Relaxed structures from a DFT study of a neutral O atom on Sb's site in clean GaSb(110)

They can include metastable forms and reference structures, such as a clean host or a free molecule. Learned potentials proposed many of the starting structures, and made any amorphous part.

A slab (Ga54H12OSb53, net moment 1 μB), relaxed in r2SCAN+rVV10 with the first 24 atoms held:
120
Lattice="12.9505 0 0 0 12.2098 0 0 0 32.5" pbc="T T F"
H 2.158 3.586 6
H 6.475 3.586 6
H 10.792 3.586 6
H 2.158 9.691 6
H 6.475 9.691 6
H 10.792 9.691 6
H 0 0.906 6.122
H 4.317 0.906 6.122
H 8.634 0.906 6.122
H 0 7.011 6.122
H 4.317 7.011 6.122
H 8.634 7.011 6.122
Ga 0 0 7.404
Ga 4.317 0 7.404
Ga 8.634 0 7.404
Sb 2.158 4.579 7.404
Sb 6.475 4.579 7.404
Sb 10.792 4.579 7.404
Ga 0 6.105 7.404
Ga 4.317 6.105 7.404
Ga 8.634 6.105 7.404
Sb 2.158 10.684 7.404
Sb 6.475 10.684 7.404
Sb 10.792 10.684 7.404
Ga 10.806 2.927 9.487
Ga 2.184 2.971 9.501
Ga 6.424 3.027 9.548
Ga 10.794 9.046 9.481
Ga 2.179 9.057 9.479
Ga 6.46 9.061 9.495
Sb 0.041 1.408 9.602
Sb 4.318 1.429 9.585
Sb 8.602 1.473 9.574
Sb 0.009 7.542 9.571
Sb 8.625 7.544 9.57
Sb 4.31 7.525 9.671
Sb 10.757 4.458 11.635
Sb 10.819 10.585 11.628
Sb 2.134 4.495 11.679
Sb 6.372 4.601 11.733
Ga 8.614 6.001 11.699
Ga 12.905 5.973 11.682
Sb 2.268 10.435 11.723
Sb 6.505 10.567 11.661
Ga 0.087 12.01 11.716
Ga 4.343 12.074 11.7
Ga 8.657 12.107 11.678
Ga 4.165 6.187 12.04
O 3.777 7.131 13.747
Sb 0.005 1.385 13.804
Sb 4.322 1.426 13.811
Sb 8.636 1.432 13.802
Ga 2.139 2.918 13.789
Ga 10.802 2.931 13.788
Ga 6.48 2.955 13.786
Sb 0.047 7.499 13.807
Sb 8.682 7.557 13.806
Ga 2.459 8.635 13.769
Ga 6.443 8.981 13.789
Ga 10.856 9.076 13.785
Ga 4.176 6.209 15.465
Sb 6.37 4.616 15.824
Sb 2.273 10.426 15.836
Sb 2.152 4.51 15.884
Sb 10.765 4.457 15.942
Ga 8.621 6.002 15.917
Ga 12.913 5.976 15.939
Sb 6.516 10.573 15.91
Sb 10.825 10.575 15.948
Ga 0.094 11.999 15.887
Ga 4.345 12.069 15.925
Ga 8.669 12.105 15.928
Sb 4.316 7.538 17.84
Sb 0.057 1.4 18.006
Sb 4.326 1.429 18.044
Sb 8.603 1.482 18.03
Ga 6.427 3.038 18.007
Ga 10.822 2.912 18.078
Ga 2.192 2.976 18.061
Sb 0.012 7.534 18.067
Sb 8.636 7.532 18.064
Ga 10.799 9.05 18.106
Ga 2.179 9.061 18.086
Ga 6.474 9.058 18.065
Ga 4.329 5.997 20.025
Sb 10.815 4.444 20.247
Sb 2.172 4.473 20.233
Sb 6.48 4.472 20.223
Ga 0.007 5.999 20.201
Ga 8.655 5.985 20.189
Sb 2.168 10.587 20.241
Sb 6.476 10.576 20.234
Sb 10.788 10.62 20.236
Ga 0.02 12.13 20.187
Ga 4.327 12.121 20.201
Ga 8.609 12.144 20.173
Sb 4.324 7.555 22.202
Sb -0.001 7.576 22.338
Sb 8.652 7.561 22.331
Sb 4.325 1.45 22.363
Sb 0.019 1.462 22.352
Sb 8.63 1.46 22.351
Ga 2.175 9.094 22.442
Ga 6.48 9.087 22.438
Ga 2.179 3.006 22.468
Ga 6.472 3.003 22.461
Ga 10.801 2.989 22.478
Ga 10.794 9.128 22.45
Ga 4.323 5.593 23.948
Ga -0.001 5.58 24.027
Ga 8.648 5.574 24.027
Ga 4.327 11.647 24.036
Ga 0.021 11.659 24.029
Ga 8.631 11.658 24.029
Sb 2.179 4.324 24.79
Sb 6.466 4.319 24.784
Sb 10.8 4.289 24.813
Sb 6.481 10.35 24.793
Sb 2.172 10.356 24.797
Sb 10.801 10.392 24.803

A slab (Ga54H12OSb53, net moment 1 μB), relaxed in r2SCAN+rVV10 with the first 24 atoms held:
120
Lattice="12.9505 0 0 0 12.2098 0 0 0 32.5" pbc="T T F"
H 2.158 3.586 6
H 6.475 3.586 6
H 10.792 3.586 6
H 2.158 9.691 6
H 6.475 9.691 6
H 10.792 9.691 6
H 0 0.906 6.122
H 4.317 0.906 6.122
H 8.634 0.906 6.122
H 0 7.011 6.122
H 4.317 7.011 6.122
H 8.634 7.011 6.122
Ga 0 0 7.404
Ga 4.317 0 7.404
Ga 8.634 0 7.404
Sb 2.158 4.579 7.404
Sb 6.475 4.579 7.404
Sb 10.792 4.579 7.404
Ga 0 6.105 7.404
Ga 4.317 6.105 7.404
Ga 8.634 6.105 7.404
Sb 2.158 10.684 7.404
Sb 6.475 10.684 7.404
Sb 10.792 10.684 7.404
Ga 10.792 2.925 9.497
Ga 10.792 9.037 9.483
Ga 2.159 9.056 9.472
Ga 6.475 9.056 9.472
Sb 0.04 1.437 9.604
Sb 8.593 1.436 9.604
Sb 4.317 1.451 9.576
Ga 2.2 3.023 9.555
Ga 6.433 3.023 9.555
Sb 0.004 7.522 9.586
Sb 8.63 7.522 9.586
Sb 4.317 7.554 9.591
Sb 10.792 4.428 11.669
Ga 8.643 5.958 11.716
Ga 12.942 5.958 11.716
Sb 2.206 10.52 11.659
Sb 6.428 10.519 11.66
Sb 10.792 10.539 11.659
Ga 0.017 12.041 11.713
Ga 8.616 12.041 11.713
Ga 4.317 12.095 11.678
Sb 2.241 4.585 11.753
Sb 6.393 4.585 11.754
Ga 4.317 6.362 11.971
O 4.316 7.851 13.292
Ga 2.581 8.794 13.671
Ga 6.053 8.794 13.672
Sb 0.022 1.37 13.831
Sb 4.317 1.378 13.839
Sb 8.612 1.37 13.831
Ga 2.17 2.92 13.819
Ga 6.464 2.92 13.819
Ga 10.792 2.873 13.816
Sb 0.133 7.499 13.824
Sb 8.501 7.499 13.825
Ga 10.792 8.983 13.808
Ga 0.015 5.927 15.944
Ga 8.62 5.927 15.944
Ga 4.318 5.965 15.883
Sb 2.265 10.372 15.874
Sb 6.369 10.372 15.874
Ga 0.067 11.93 15.893
Ga 8.567 11.93 15.893
Sb 2.17 4.41 15.988
Sb 6.464 4.409 15.988
Sb 10.792 4.414 15.956
Sb 10.792 10.49 15.964
Ga 4.317 12.025 15.971
Sb 0.029 1.278 18.055
Sb 4.317 1.332 18.118
Sb 8.605 1.277 18.055
Ga 10.792 2.8 18.067
Ga 2.159 2.852 18.139
Ga 6.475 2.851 18.139
Sb 0.005 7.443 18.102
Sb 4.317 7.417 18.094
Sb 8.628 7.443 18.102
Ga 2.178 8.957 18.12
Ga 6.456 8.957 18.12
Ga 10.792 8.96 18.133
Ga 4.317 5.869 20.238
Ga 8.646 5.885 20.229
Ga 12.938 5.885 20.229
Ga 0.003 12.005 20.238
Ga 8.631 12.005 20.238
Sb 10.792 4.322 20.26
Sb 2.149 4.355 20.31
Sb 6.485 4.355 20.311
Sb 2.16 10.472 20.289
Sb 6.474 10.472 20.289
Sb 10.792 10.474 20.302
Ga 4.317 12.007 20.262
Sb 0.001 1.341 22.397
Sb 4.317 1.348 22.418
Sb 8.633 1.341 22.397
Sb 4.317 7.442 22.385
Sb 8.642 7.438 22.389
Sb 12.942 7.438 22.388
Ga 2.155 2.884 22.537
Ga 6.479 2.884 22.538
Ga 10.792 2.881 22.506
Ga 2.155 8.977 22.498
Ga 6.48 8.977 22.498
Ga 10.792 8.989 22.518
Ga -0.001 5.452 24.09
Ga 4.318 5.458 24.092
Ga 8.635 5.452 24.09
Ga 4.317 11.541 24.086
Ga 8.635 11.548 24.083
Ga 12.949 11.548 24.082
Sb 2.155 10.255 24.845
Sb 6.479 10.254 24.845
Sb 2.158 4.178 24.874
Sb 6.476 4.177 24.874
Sb 10.792 4.162 24.851
Sb 10.792 10.267 24.864
